| formula | space group | functional | remark | result |
|---|---|---|---|---|
| CdAgCl₆ | P-1, no. 2 | r2SCAN+rVV10 | - | mean spins with what they induce (Ag) 1 μB |
| CuCaO₂ | Pnma, no. 62 | DFT-r2SCAN | - | mean spins with what they induce (Cu) 0.72 μB |
| LiAc2RuO6 | C2/m | DFT-r2SCAN | - | mean spins with what they induce (Ru) 2.92 μB |
| C₁₆H₁₄CoN₄O₂S₂ | P-1, no. 2 | r2SCAN+rVV10 | - | mean spins with what they induce (Co) 3 μB |
| Y8CoCu2 | C2/m | DFT-r2SCAN | - | mean spins with what they induce (Co) 0.93 μB |
| IrGaInO₆ | P-31c, no. 163 | DFT-r2SCAN | - | mean spins with what they induce (Ir) 2.64 μB |
| Mn₂Sr₂OSe₂F₂ | I4/mmm, no. 139 | DFT-r2SCAN | - | mean spins with what they induce (Mn) 5 μB |
| ReKOBr₄ | C2/m, no. 12 | DFT-r2SCAN | - | mean spins with what they induce (Re) 1.95 μB |
| barium cobalt vanadate | R-3, no. 148 | r2SCAN+U | - | mean spins with what they induce (Co) 3 μB |
| manganese(IV) oxide | R-3m, no. 166 | r2SCAN+U+rVV10 | - | mean spins with what they induce (Mn) 3 μB |
| VTiLa₂S₆ | P2₁/c, no. 14 | DFT-r2SCAN | - | mean spins with what they induce (V) 3 μB |
| BaMn3(CO3)4 | R32 | r2SCAN+U | - | mean spins with what they induce (Mn) 5 μB |
| PdZn₂K₃F₉ | P-3m1, no. 164 | DFT-r2SCAN | - | mean spins with what they induce (Pd) 2 μB |
| Na3Mg2TcO6 | C2/m | DFT-r2SCAN | - | mean spins with what they induce (Tc) 2 μB |
| ScZr2Mn | I4/mmm | DFT-r2SCAN | - | mean spins with what they induce (Mn) 3.07 μB |
| MoFrBr₆ | C2/c, no. 15 | r2SCAN+U+rVV10 | - | mean spins with what they induce (Mo) 1 μB |
| Rb3NaMn2Br9 | P-3m1 | DFT-r2SCAN | - | mean spins with what they induce (Mn) 4.49 μB |
| V₃BiAg₂S₆ | P-62m, no. 189 | DFT-r2SCAN | - | mean spins with what they induce (V) 0.66 μB |
| EuIr2B2 | Fddd | r2SCAN+U | - | mean spins with what they induce (Eu) 7.02 μB |
| sidorenkite (sodium manganese carbonophosphate) | - | r2SCAN+U | - | mean spins with what they induce (Mn) 5 μB |
| Li2CoCrO4 | P2/m | DFT-r2SCAN | - | mean spins with what they induce (Cr) 2.95 μB |
| C₁₄H₁₄CoN₈O₂ | P2₁/c, no. 14 | r2SCAN+rVV10 | - | mean spins with what they induce (Co) 3 μB |
| Zn₂ZrY₃ | P4/mmm, no. 123 | DFT-r2SCAN | With all its spins parallel, the crystal lies 33 meV per spin above this order in r2SCAN, which is far less than in the model. So its spins don't follow the model, and none of these values can be relied on | mean spins with what they induce (Zr) 1.69 μB |
| FeMn₃N₄ | I-42m, no. 121 | DFT-r2SCAN | - | mean spins with what they induce (Fe) 3.31 μB |